Task: estimate the MACE-MPA-0 (machine-learned potential) result for Ba4CaS5 (space group R-3m).
Answer: energy of formation -2.1 eV per atom